First-principles data

Calculations on a free-standing (001) film of 6 cation layers cut from monoclinic (P21/c) Hf0.5Zr0.5O2 (Hf and Zr in alternate planes, with 3 H2O taken up on each face per 27 Å² cell) with r²SCAN+rVV10 (remark: not checked against measurements; some molecules are loosely bound and turn easily; sensitive to the arrangement of H) yield a relative change in interlayer spacing from the bulk value for cation layers 1 and 2 (layer 1 at the face with the higher vacuum level) of 0.9 %, a relative change in interlayer spacing from the bulk value for cation layers 2 and 3 (layer 1 at the face with the higher vacuum level) of -0.1 %, a relative change in interlayer spacing from the bulk value for cation layers 3 and 4 (layer 1 at the face with the higher vacuum level) of -0.2 %, a relative change in interlayer spacing from the bulk value for cation layers 4 and 5 (layer 1 at the face with the higher vacuum level) of -0.9 % and a relative change in interlayer spacing from the bulk value for cation layers 5 and 6 (layer 1 at the face with the higher vacuum level) of -1.5 %.
With r²SCAN+rVV10, we obtain for a free-standing (100) film of 6 cation layers cut from polar orthorhombic (Pca21) ZrO2 (polar axis c, with 1 × (3 O replaced by 2 N) on each face per 26 Å² cell) (remark: not checked against measurements) a bulk-referenced out-of-plane strain between cation planes 1 and 2 (labeled from the surface, two-face average) of -5.7 %, a bulk-referenced out-of-plane strain between cation planes 2 and 3 (labeled from the surface, two-face average) of -1.2 % and a bulk-referenced out-of-plane strain between cation planes 3 and 4 (labeled from the surface, two-face average) of 0.2 %.